Simulation summary

Task: estimate the rev-vdW-DF2 result for adsorbed AlCl on Ir(111) (remark: this method missed its lab check on binding energies).
Answer: Gibbs free energy change on adsorption (harmonic) at 200 °C and 10 Pa -2.38 eV, Gibbs free energy change on adsorption (harmonic) at 300 °C and 10 Pa -2.14 eV and Gibbs free energy change on adsorption (harmonic) at 400 °C and 10 Pa -1.91 eV

Task: estimate the r2SCAN+rVV10//rev-vdW-DF2 result for ring-closed C(CH(CH3)2)CH2CH2C(CH3)CHCH adsorbed on ruthenium (10-11) (remark: the same calculation in rev-vdW-DF2 missed its lab check on binding energies; some starts fell apart, so it may be short-lived).
Answer: Gibbs free energy change on adsorption (harmonic) at 200 °C and 10 Pa -2.06 eV, Gibbs free energy change on adsorption (harmonic) at 300 °C and 10 Pa -1.75 eV and Gibbs free energy change on adsorption (harmonic) at 400 °C and 10 Pa -1.44 eV

Q: What does optB88-vdW//rev-vdW-DF2 give for CH3F on Si-terminated tetragonal MoSi2(112) (remark: the same calculation in rev-vdW-DF2 missed its lab check on binding energies)?
A: The Gibbs free energy change on adsorption (harmonic) at 200 °C and 10 Pa is 0.71 eV, the Gibbs free energy change on adsorption (harmonic) at 300 °C and 10 Pa is 0.90 eV and the Gibbs free energy change on adsorption (harmonic) at 400 °C and 10 Pa is 1.09 eV.

Task: estimate the rev-vdW-DF2 result for SiH4 on Si-terminated C54-TiSi2(111) (remark: this method missed its lab check on binding energies; a pose with a barely broken bond is lower; some starts fell apart, so it may be short-lived).
Answer: Gibbs free energy change on adsorption (harmonic) at 200 °C and 10 Pa 0.71 eV, Gibbs free energy change on adsorption (harmonic) at 300 °C and 10 Pa 0.89 eV and Gibbs free energy change on adsorption (harmonic) at 400 °C and 10 Pa 1.06 eV

Task: estimate the rev-vdW-DF2 result for HfCl4 on Hf/N-terminated HfN(100) (remark: this method missed its lab check on binding energies; the program warned about an electronic state).
Answer: Gibbs free energy change on adsorption (harmonic) at 200 °C and 10 Pa -2.92 eV, Gibbs free energy change on adsorption (harmonic) at 300 °C and 10 Pa -2.64 eV and Gibbs free energy change on adsorption (harmonic) at 400 °C and 10 Pa -2.36 eV

Q: What does RPBE//rev-vdW-DF2 give for adsorbed SiH3F on Mo(321) (remark: the same calculation in rev-vdW-DF2 missed its lab check on binding energies; some starts fell apart, so it may be short-lived)?
A: The Gibbs free energy change on adsorption (harmonic) at 200 °C and 10 Pa is -0.55 eV, the Gibbs free energy change on adsorption (harmonic) at 300 °C and 10 Pa is -0.30 eV and the Gibbs free energy change on adsorption (harmonic) at 400 °C and 10 Pa is -0.05 eV.

Q: What does optB88-vdW//rev-vdW-DF2 give for cyclo[C(CHCH3)CHCHCHCH]* on Al/Ni-terminated NiAl(110) (remark: the same calculation in rev-vdW-DF2 missed its lab check on binding energies)?
A: The Gibbs free energy change on adsorption (harmonic) at 200 °C and 10 Pa is 0.15 eV, the Gibbs free energy change on adsorption (harmonic) at 300 °C and 10 Pa is 0.44 eV and the Gibbs free energy change on adsorption (harmonic) at 400 °C and 10 Pa is 0.73 eV.

Task: estimate the rev-vdW-DF2 result for Al(N(CH3)2)2(Me-amd) adsorbed on Al-terminated θ-CuAl2(001) (Me-amd: N,N'-dimethylacetamidinate) (remark: this method missed its lab check on binding energies).
Answer: Gibbs free energy change on adsorption (harmonic) at 200 °C and 10 Pa -0.61 eV, Gibbs free energy change on adsorption (harmonic) at 300 °C and 10 Pa -0.20 eV and Gibbs free energy change on adsorption (harmonic) at 400 °C and 10 Pa 0.21 eV